Simulation summary

Crystal	Space group	Case	Method	Remark	Result
D019 WIr3	-	magnesium-for-iridium substitution, 1-in-18 replacement	r2SCAN+D3(BJ)-ATM	-	average DOS within approximately ±0.4 eV of the Fermi level 0.540 states/eV per atom
ScTeS	Cmcm	-	optB88-vdW	-	average DOS within approximately ±0.4 eV of the Fermi level 0.308 states/eV per atom
Cu2VS4	P-42m	-	DFT (LDA)	-	C33 31.95 GPa; C44 1.03 GPa; Poisson's ratio (Voigt–Reuss–Hill average) 0.360
CaMg6Gd	P-6m2	-	mBEEF	-	average DOS within approximately ±0.4 eV of the Fermi level 0.577 states/eV per atom; spin polarization near EF -2.70 %; max. atomic spin moment ms 7.211 μ_B
ZrTa7C4	P3m1	-	hybrid DFT (HSE06)	-	average DOS within approximately ±0.4 eV of the Fermi level 0.228 states/eV per atom
TaWMo2N4	P-3m1	-	DFT (r2SCAN)	-	unit-cell edge length a 2.853 Å; length of lattice vector c 11.56 Å
Pt5Al	Cmmm	-	MEAM (force field)	-	incompressibility 280 GPa
CaHf4Zn5	P4/mmm	-	r2SCAN+SOC	-	average DOS within approximately ±0.2 eV of the Fermi level 0.334 states/eV per atom
epsilon-InSe	P-6m2	tantalum-for-selenium substitution (site 2 of 2), 1-in-16 replacement	r2SCAN+rVV10	-	unit-cell edge length a 4.057 Å; length of lattice vector c 16.11 Å; ⟨dNN⟩ (dopant site, 3-fold coordination) 2.615 Å; per-atom volume change ΔV/V0 -2.493 %
Y3Ru2Au	P4/mmm	copper-for-gold substitution, 1-in-4 replacement	SOGGA	doubtful: it includes the strain energy of another functional's geometry	substitution energy 1.26 eV
In8Te2Se3S3	Cm	sheet, 1 layer	r2SCAN+D3(BJ)-ATM	doubtful	electron affinity 4.09 eV
MgMoF6	C2/m	sheet, 2L	rVV10	-	total magnetic moment per atom 0.25 μB per atom
In5N2PAs2	R3m	-	DFT-PBEsol	-	volume per atom 22.1 Å³ per atom
Ti2PtSi2	P4/mbm	(1 0 0) surface, film thickness 12.4 Å	WC	-	average DOS within approximately ±0.2 eV of the Fermi level 0.762 states/eV per atom
RbLiCuAs	P21/m	-	PET-MAD-S 1.6 (machine-learned potential)	-	VRH shear modulus G 12.19 GPa; polycrystalline Young's modulus (Hill) 31.62 GPa; Γ-point frequency of the computational cell's topmost phonon branch 368.8 cm⁻¹; Poisson's ratio (Voigt–Reuss–Hill average) 0.297; longitudinal wave speed cL in a polycrystal 3.341 km/s; polycrystalline transverse sound velocity 1.796 km/s
Ca2PdAuAl2Ge2	Pm	-	rev-vdW-DF2	doubtful: it includes the strain energy of another functional's geometry	mixing energy relative to CaPdAlGe and CaAuAlGe in the R3m structure -10.84 meV atom⁻¹